DFT results

Task: estimate the r²SCAN result for TaRu2Pt [P4/mmm].
Answer: mean net atomic charge of Ta from Bader analysis 1.58 e, mean net atomic charge of Ru from Bader analysis -0.28 e and mean net atomic charge of Pt from Bader analysis -1.02 e

Task: estimate the r²SCAN result for Ca2Au3Bi [Pmm2].
Answer: imaginary part of the interband dielectric function at 0.5 eV 12, imaginary part of the interband dielectric function at 0.75 eV 11, imaginary part of the interband dielectric function at 1 eV 9.7, imaginary part of the interband dielectric function at 1.25 eV 14, imaginary part of the interband dielectric function at 1.5 eV 13 and imaginary part of the interband dielectric function at 2 eV 11

Task: estimate the r²SCAN+SOC result for CaMgGe2O6 [C2/c].
Answer: valence-band spin-splitting energy 0.00 meV, valence-band spin-splitting strength α_v 0.00 eV Å, conduction band spin-splitting energy 0.00 meV and spin-splitting strength α in the conduction band 0.00 eV Å

Task: estimate the r²SCAN result for CsSbO2 [C2/c].
Answer: K/G 1.94, compressional wave velocity 2.89 km/s, S-wave velocity V_S 1.60 km/s, average elastic wave velocity v_m 1.78 km/s, Debye characteristic temperature 184 K and minimum lattice thermal conductivity κ_min 0.41 W/m·K

Task: estimate the HSE result for CsLu5Se8 [C2/m].
Answer: theoretical E_g (direct) 2.55 eV, theoretical electronic band gap E_g with SOC included 2.21 eV and theoretical direct gap E_g,dir with spin-orbit coupling included 2.41 eV

Q: What does r²SCAN+rVV10 give for TlLaTeS [R-3m]?
A: The mean Bader atomic volume of thallium is 35.9 Å³, the mean Bader atomic volume of lanthanum is 22.2 Å³, the mean Bader atomic volume of tellurium is 44.2 Å³ and the mean Bader atomic volume of sulfur is 30.2 Å³.

Task: estimate the r²SCAN result for In15Bi [P-6m2].
Answer: In–In nearest-neighbor distance 3.33 Å and d_NN(In–Bi) 3.35 Å

Task: estimate the HSE result for Sr4GeBr4 [C2/m].
Answer: theoretical E_g (direct) 0.94 eV and theoretical electronic band gap E_g with SOC included 0.90 eV

Task: estimate the r²SCAN+U result for Ni3Fe(PO4)4 [Pm].
Answer: saturation magnetisation μ_0M_s 0.36 T and spin polarisation at the Fermi level 99 %

Q: What does r²SCAN+rVV10 give for Zn2AlTe4 [P-42m]?
A: The imaginary part of the interband dielectric function at 0.5 eV is 14, the imaginary part of the interband dielectric function at 0.75 eV is 6.4, the imaginary part of the interband dielectric function at 1 eV is 3.7, the imaginary part of the interband dielectric function at 1.25 eV is 2.5, the imaginary part of the interband dielectric function at 1.5 eV is 1.5 and the imaginary part of the interband dielectric function at 2 eV is 0.38.

Task: estimate the r²SCAN result for Cu2MnAl Heusler alloy [Fm-3m].
Answer: position of the reflectivity dip 480 nm and dip reflectivity R_dip 25 %

Q: What does r²SCAN give for LaPdAuSn2 [P21/m]?
A: The electronic DOS at the Fermi energy is 0.37 per eV per atom.

Q: What does r²SCAN give for Mn3Pt7 [C2/m]?
A: The G-modulus is 84.8 GPa, the Young modulus is 224 GPa, the Poisson's ratio is 0.32, the D_calc is 17 g/cm^3, the bulk modulus of elasticity is 211 GPa and the universal anisotropy factor A_U is 0.53.

Task: estimate the r²SCAN+U result for Na4Ni7(PO4)6 [Cm].
Answer: d_NN(P–O) 1.50 Å, d_NN(Ni–O) 2.00 Å and d_NN(Na–O) 2.34 Å

Q: What does r²SCAN give for 99Ru Mössbauer spectroscopy of NiRuIr6 [P4/mmm]?
A: The Ru Mössbauer shift δ (w.r.t. Ru metal) is -0.16 mm/s, the e²qQ for Ru is -0.05 mm/s and the EFG asymmetry parameter η at the Ru site is 0.06.

Task: estimate the r²SCAN result for Tl2Te3O7 [P-1].
Answer: n(Te 5p) per atom summed over filled states 1.9, centroid of the occupied Te 5p PDOS (E_VBM = 0) -4.32 eV, n(O 2p) per atom summed over filled states 5.0 and centroid of the occupied O 2p PDOS (E_VBM = 0) -2.75 eV

Task: estimate the r²SCAN+rVV10 result for KHg5Br11 [C2/m].
Answer: theoretical electronic band gap 2.45 eV

Task: estimate the r²SCAN shifted to the HSE06 gap result for VPtSi [Pnma].
Answer: theoretical absorption onset energy minus bandgap 0.07 eV, photon energy hν at the 10 per micron onset of direct absorption 0.83 eV, absorption coefficient at 589 nm from direct transitions 61 per μm and ideal solar cell efficiency for a 0.5 μm thick absorber with direct absorption only 11.2 %

Task: estimate the r²SCAN+rVV10 result for NH4Sc(NH3)F4 [C2].
Answer: mean net atomic charge of Sc from Bader analysis 2.22 e, mean net atomic charge of N from Bader analysis -1.21 e, mean net atomic charge of H from Bader analysis 0.48 e and mean net atomic charge of F from Bader analysis -0.79 e

Q: What does r²SCAN give for B2 RuGa?
A: The unscreened Drude plasma energy is 7.60 eV, the energy of the lowest plasmon mode is 1.95 eV, the transparency window width above the plasmon energy is 0.00 eV, the fraction of incident sunlight absorbed by an opaque specimen is 35 %, the luminous transmittance of a 10 nm thick film is 49 % and the ⟨ε_2^inter⟩ (800–2500 nm) is 6.9.

Q: What does r²SCAN+U give for Ca3Ge3V2O12 [P-1]?
A: The mean net atomic charge of Ca from Bader analysis is 1.62 e, the mean net atomic charge of Ge from Bader analysis is 2.42 e, the mean net atomic charge of V from Bader analysis is 2.01 e and the mean net atomic charge of O from Bader analysis is -1.35 e.

Task: estimate the r²SCAN+U result for PbIn2CrF8 [P-1].
Answer: density-of-states mass of conduction electrons 0.53 m0, 300 K effective density of conduction-band states N_C 9.8e+18 per cm³, spacing of the two lowest conduction bands in the spin channel of the CBM 1.53 eV, absolute energy difference between the majority- and minority-spin conduction band edges 0.25 eV, hole eff. mass 24 m0 and density of states effective mass of holes 14 m0

Task: estimate the r²SCAN+rVV10 result for C7H8CuIN2O2 [P-1].
Answer: density-of-states mass of conduction electrons 9.0 m0, 300 K effective density of conduction-band states N_C 6.7e+20 per cm³, energy separation between the two lowest conduction bands 0.00 eV, hole eff. mass 9.4 m0, density of states effective mass of holes 6.8 m0 and valence band effective density of states N_v at 300 K 4.5e+20 per cm³

Q: What does r²SCAN+rVV10 give for (NO2)BiF6 [Cmmm]?
A: The d_NN(N–O) is 1.11 Å and the d_NN(Bi–F) is 1.99 Å.